Computed values

α-cristobalite SiO₂(101) surface with 4.9 single silanol groups per nm², band of the Si-O stretch of OH bonded to Si (mixed with the bend of OH bonded to Si; motion of the slab's own bonds; 3 modes per cell) at the reacting site before the step Hf-O-H* + ZrCl4 → Hf-O-ZrCl3* + HCl (earlier: HfCl4 binds at O-H and loses Cl as HCl, then H2O replaces the grafted group's Cl with OH, releasing HCl (three times)), 1.6 nm² supercell | DFT (PBEsol) | mean bond distance of the stretching bonds: 1.628 angstrom
clean Si(111)-2×2 with adatoms, band of the Si-B stretch of BH2 bonded to Si (mixed with the motion of the slab's own bonds; one mode per cell) at the reacting site after the step BH3(g) → BH2* + H* (at an adatom and the nearest rest atom (bare Si and bare Si)), 1.5 nm² supercell | r2SCAN+rVV10 (remark: the product may have lower forms) | mean bond distance of the stretching bonds: 1.977 angstrom | interatomic force constant along the bond axis, from the Cartesian Hessian: 12.0 eV/Å²